TiN(001)–amorphous HfO2–TiN(001) junction with O added at an areal density of 5.2 nm⁻², O atom (bonded to 3 Hf at 1.99 to 2.15 Å; 4.1 Å into the amorphous HfO2 from the electrode's outer plane) in a stack by LAK ΔSCF on r²SCAN geometries (remark: atoms' shifts narrowly missed their lab check; one small model of the interface; the stack has a lower, rebuilt form; the oxide's binding energies are probably too high) → XPS binding energy of O 1s with respect to the Fermi level, calibrated to a single experimental line 529.58 eV
bare monoclinic HfO2(001), ordered monolayer of the carboxylic acid C12H24O2 (R-COOH → RCOO* + H*, R = undecyl, H* on a surface anion), 3.79 molecules per nm², 1 per cell by r²SCAN+rVV10 on rev-vdW-DF2 geometries (remark: not checked against measurements; includes a rearrangement of the surface) → grafting energy per molecule from the vapour onto the ungrafted surface (favourable when negative) -3.55 eV